DFT results

the reaction Ni(CH2CHCH2)2(g) + Si2H6(g) → NiSi2(s) + 3 C2H2(g) + 5 H2(g) by r2SCAN+rVV10//rev-vdW-DF2 (remark: this method missed its lab check, putting depositions too far uphill) -> reaction energy from total electronic energies 5.10 eV, Gibbs free energy of reaction at 200 °C and 1 bar partial pressure of each gas 0.77 eV, Gibbs free energy of reaction at 300 °C and 1 bar partial pressure of each gas 0.01 eV, Gibbs free energy of reaction at 400 °C and 1 bar partial pressure of each gas -0.76 eV
reaction Ir(cod)Cp(g) + 26 HCOOH(g) → Ir(s) + 39 CO(g) + 43/2 H2(g) + 13 H2O(g), cod: 1,5-cyclooctadiene by rev-vdW-DF2 (remark: this method missed its lab check, putting depositions too far uphill) -> reaction energy from total electronic energies 41.82 eV, Gibbs free energy of reaction at 200 °C and 1 bar partial pressure of each gas 3.50 eV, Gibbs free energy of reaction at 300 °C and 1 bar partial pressure of each gas -3.12 eV, Gibbs free energy of reaction at 400 °C and 1 bar partial pressure of each gas -9.75 eV
Rh(CH₂CHCH₂)₃ + 27/8 (CH₃)₃CNH₂ → Rh + 21/4 CH₃CH₂CH₃ + 27/8 CH₂CNH (solid Rh, all other species gaseous) by rev-vdW-DF2 (remark: this method missed its lab check, putting depositions too far uphill) -> reaction energy from total electronic energies 2.32 eV, Gibbs free energy of reaction at 200 °C and 1 bar partial pressure of each gas -1.76 eV, Gibbs free energy of reaction at 300 °C and 1 bar partial pressure of each gas -2.52 eV, Gibbs free energy of reaction at 400 °C and 1 bar partial pressure of each gas -3.27 eV
the reaction Ru(tmm)(CO)3(g) + SiCl4(g) → Ru(s) + SiCl2(g) + 2 C2H2(g) + 3 CO(g) + 2 HCl(g), tmm: trimethylenemethane by optB88-vdW//rev-vdW-DF2 (remark: this method missed its lab check, putting depositions too far uphill) -> reaction energy from total electronic energies 9.82 eV, Gibbs free energy of reaction at 200 °C and 1 bar partial pressure of each gas 4.79 eV, Gibbs free energy of reaction at 300 °C and 1 bar partial pressure of each gas 3.87 eV, Gibbs free energy of reaction at 400 °C and 1 bar partial pressure of each gas 2.94 eV
reaction NbCl5(g) + 11/2 SiHCl3(g) + H2(g) → NbSi2(s) + 7/2 SiCl4(g) + 15/2 HCl(g) by rev-vdW-DF2 (remark: this method missed its lab check, putting depositions too far uphill) -> reaction energy from total electronic energies 3.76 eV, Gibbs free energy of reaction at 200 °C and 1 bar partial pressure of each gas 1.84 eV, Gibbs free energy of reaction at 300 °C and 1 bar partial pressure of each gas 1.46 eV, Gibbs free energy of reaction at 400 °C and 1 bar partial pressure of each gas 1.08 eV
reaction Mo(N(CH3)2)4(g) → Mo(s) + 2 HN(CH3)2(g) + 2 CH3NCH2(g) by rev-vdW-DF2 (remark: this method missed its lab check, putting depositions too far uphill) -> reaction energy from total electronic energies 0.79 eV, Gibbs free energy of reaction at 200 °C and 1 bar partial pressure of each gas -1.60 eV, Gibbs free energy of reaction at 300 °C and 1 bar partial pressure of each gas -2.07 eV, Gibbs free energy of reaction at 400 °C and 1 bar partial pressure of each gas -2.53 eV
reaction IrCp(CO)2(g) + SiHCl3(g) + 3/2 H2(g) → IrSi(s) + CpH(g) + 2 CO(g) + 3 HCl(g) by rev-vdW-DF2 (remark: this method missed its lab check, putting depositions too far uphill) -> reaction energy from total electronic energies 2.06 eV, Gibbs free energy of reaction at 200 °C and 1 bar partial pressure of each gas 0.26 eV, Gibbs free energy of reaction at 300 °C and 1 bar partial pressure of each gas -0.10 eV, Gibbs free energy of reaction at 400 °C and 1 bar partial pressure of each gas -0.46 eV
the reaction 1/3 [CuCl]3(g) + 1/3 NH3(g) → Cu(s) + 1/6 N2(g) + HCl(g) by optB88-vdW//rev-vdW-DF2 (remark: this method missed its lab check, putting depositions too far uphill) -> reaction energy from total electronic energies 0.08 eV, Gibbs free energy of reaction at 200 °C and 1 bar partial pressure of each gas -0.26 eV, Gibbs free energy of reaction at 300 °C and 1 bar partial pressure of each gas -0.31 eV, Gibbs free energy of reaction at 400 °C and 1 bar partial pressure of each gas -0.37 eV
reaction RuH2(PF3)4(g) + SiCl4(g) + H2(g) → RuSi(s) + 4 PF3(g) + 4 HCl(g) by optB88-vdW//rev-vdW-DF2 (remark: this method missed its lab check, putting depositions too far uphill) -> reaction energy from total electronic energies 4.21 eV, Gibbs free energy of reaction at 200 °C and 1 bar partial pressure of each gas 0.25 eV, Gibbs free energy of reaction at 300 °C and 1 bar partial pressure of each gas -0.52 eV, Gibbs free energy of reaction at 400 °C and 1 bar partial pressure of each gas -1.27 eV
reaction MoF₅(g) + 13/4 SiH₃Cl(g) → MoSi₂(s) + 5/4 SiF₄(g) + 13/4 H₂(g) + 13/4 HCl(g) by RPBE//rev-vdW-DF2 (remark: this method missed its lab check, putting depositions too far uphill) -> reaction energy from total electronic energies -4.30 eV, Gibbs free energy of reaction at 200 °C and 1 bar partial pressure of each gas -5.85 eV, Gibbs free energy of reaction at 300 °C and 1 bar partial pressure of each gas -6.14 eV, Gibbs free energy of reaction at 400 °C and 1 bar partial pressure of each gas -6.45 eV
reaction Ti(N(CH3)2)4(g) + 3 SiH3Cl(g) → TiSi2(s) + SiHCl3(g) + 4 CH3NCH2(g) + 6 H2(g) by r2SCAN+rVV10//rev-vdW-DF2 (remark: this method missed its lab check, putting depositions too far uphill) -> reaction energy from total electronic energies 5.08 eV, Gibbs free energy of reaction at 200 °C and 1 bar partial pressure of each gas 0.10 eV, Gibbs free energy of reaction at 300 °C and 1 bar partial pressure of each gas -0.77 eV, Gibbs free energy of reaction at 400 °C and 1 bar partial pressure of each gas -1.65 eV
reaction TaBr5(g) + 2 SiCl4(g) + 13/2 H2(g) → TaSi2(s) + 5 HBr(g) + 8 HCl(g) by optB88-vdW//rev-vdW-DF2 (remark: this method missed its lab check, putting depositions too far uphill) -> reaction energy from total electronic energies 9.41 eV, Gibbs free energy of reaction at 200 °C and 1 bar partial pressure of each gas 6.68 eV, Gibbs free energy of reaction at 300 °C and 1 bar partial pressure of each gas 6.12 eV, Gibbs free energy of reaction at 400 °C and 1 bar partial pressure of each gas 5.57 eV